PBEsol predicts that a (001) slab of cubic manganese selenide (MnSe) (Fm-3m, no. 225) (13.1 Å thick layer) (remark: not the ground state) has a work function of 4.05 eV.